Ca5Ga2Bi in I4/mcm by r2SCAN -> calculated E_g 0.00 eV
Tl2CaNpS4 in P2/m by HSE06 -> calculated E_g 1.47 eV